Calculated properties

Compound	Space group	System	Functional	Remark	Result	experiment
CdHg2Te3	Imm2, No. 44	(010) face, 6.9-Å-thick slab	r2SCAN meta-GGA	-	electron affinity 4.0 eV	-
β-lead monoxide	Pbcm, No. 57	Ag_Pb center, on 1 of 16 sublattice sites	DFT-LDA	-	net spin moment of the cell 1 μB; largest spin moment on one atom 0.294 μB	-
SnGe4Te5	Cm	neutral Sn-on-Ge antisite (site 2 of 4), 30-atom cell	DFT (PBEsol)	-	mean outward shift of the defect site's first shell of neighbours 0.095 Å; largest shift of a host atom 0.118 Å	-
ordered In0.2Ga0.8N	I-4, No. 82	-	HSE06@PBE	-	calculated widest gap near the Fermi level 2.314 eV; calculated gap between filled and empty levels 2.314 eV	In0.2Ga0.8N (alloy, P63mc): band gap = 2.4 eV (film, 298 K, n-type, corrected for Fermi energy using interpolated electron mass, resonant Raman scattering)
AgCrS2	R3m	(11-20) surface, 5.2 Å film	DFT (PBEsol)	-	magnetic moment 0.8 μB/atom	-
Hf3C2N	I4/mmm, No. 139	-	DFT (PBEsol)	-	formation energy -1.4 eV/atom	-
hexagonal GaTe	P63/mmc	sheet, 1 layer	r2SCAN+D3(BJ)	-	electron affinity 3.7 eV	-
VCr2O6	P42/mnm, No. 136	(001) face, 4.3-Å-thick slab	RPBE	-	largest spin moment on one atom 2.080 μB	-
Ni2In3	P-3m1, No. 164	Pb_In center (11-fold site), on 1 of 18 sublattice sites	DFT-LDA	doubtful: it includes the strain energy of another functional's geometry	substitution energy 0.8 eV	-
FeNiB	Fmmm, No. 69	(110) face, 3.6-Å-thick slab	DFT (PBEsol)	-	mean distance to the nearest neighbour 1.963 Å; distance between the film's outermost nuclei 2.538 Å; shortest distance between two atoms 1.824 Å	-
ordered KTa0.5Nb0.5O3	C2, No. 5	N_O center (site 1 of 5), on 1 of 18 sublattice sites	DFT (PBE)	doubtful: the cells may differ in a second way, such as a distortion that only some of them made, so their differences needn't come from the stated change	calculated widest gap near the Fermi level 1.187 eV; calculated gap between filled and empty levels 0.350 eV	undoped KTa0.5Nb0.5O3 (alloy): band gap = 3.6 eV
GaSb (gallium antimonide)	-	(110) face, 4.4-Å-thick slab	DFT (PBE)	-	surface energy 0.4 J/m2	-